Computed values

- monoclinic Li2B2Se5 in C2/c: G0W0 with the Wannier-Mott model (from r²SCAN) (remark: with the binding by the Wannier-Mott model) lowest G₀W₀-BSE excitation energy at Q = 0 2.99 eV
- triclinic KSnS3 in P-1: G0W0 with the Bethe-Salpeter equation (from r²SCAN) lowest G₀W₀-BSE excitation energy at Q = 0 2.38 eV, binding energy of the lowest-lying singlet exciton with one-shot GW energies 0.592 eV